Calculated properties

monoclinic TiSi8N12 in P21/m, No. 11, (10-1) face | DFT-r2SCAN | surface energy: 2.2 J m-2